DFT results

CaNb2O4 in Pbcm by Slack's formula on r²SCAN's elastic constants -> κ_L (Slack, 300 K) 7.1 W m-1 K-1
Zn2Sn2SbP3 in C2 by r²SCAN+rVV10 -> volume 24 Å3/atom
HfRu6P4 in P-6m2, (10-11) face by r²SCAN -> surface energy 2.2 J/m2
Ag3TaTe4 in P-43m by r²SCAN+rVV10 (remark: without LO-TO splitting) -> highest-frequency Γ mode without LO–TO splitting 199 1/cm
Mg2HgZnS4 in I-42m by HSE -> computed lowest direct bandgap 2.80 eV, ρ_calc 4.06 g cm⁻³, E_compound − E_competing phases 15 meV atom⁻¹
Cu2O in Pn-3m by r²SCAN's bands fitted to HSE06's (with spin-orbit coupling) -> band-gap energy of the bands employed, from HSE06 with spin-orbit coupling (SOC) 1.85 eV
ZnBe3Se4 in R3m, temperature: 300, mass of: Be, mass: 8.1 by Boltzmann equation in r²SCAN, with Be's mass set to 8.1 -> Tr(κ_ph)/3 at T = 300 K from the phonon Boltzmann equation at the r2SCAN level, with one atomic species assigned a different mass 27.20 W m-1 K-1, r2SCAN Boltzmann-transport lattice thermal conductivity κ_l along the best-conducting direction at 300 K after mass substitution on one element 31.68 W m-1 K-1, lowest directional κ_L at 300 K (r2SCAN, phonon BTE, mass of one element altered) 18.25 W m-1 K-1, κ_lat anisotropy ratio (max/min) at 300 K from the r2SCAN phonon BTE with mass substitution on a single element 1.74, mean phonon thermal conductivity of the isotopically pure crystal at 300 K from the Boltzmann transport equation in r2SCAN, with the mass of one element altered 31.94 W m-1 K-1, average phonon linewidth-to-frequency ratio at 300 K from the r2SCAN Boltzmann transport equation with the mass of one element modified 0.50 %
ordered HgSe0.5S0.5 in P-4m2 by r²SCAN -> modulus of rigidity (G) 13 GPa, E-modulus 35 GPa
AgCuInGaTe4 in I-4 by r²SCAN+rVV10 -> maximum directional lattice thermal conductivity at 300 K from the Boltzmann transport equation with r2SCAN 3.59 W m-1 K-1
SrAl2O4 in P21 by r²SCAN, of the electrons alone, at long wavelengths -> linear birefringence 0.010, refractive index n 1.659 [expt.: refractive index = 1.663 (at 589 nm, greatest principal value)]
Ag2InAlSe4 in I-4 by r²SCAN+rVV10 -> net magnetic moment μ 0.0 μ_B/atom
Pu2Sn in P63/mmc by r²SCAN -> net magnetic moment μ 4.0 μ_B/atom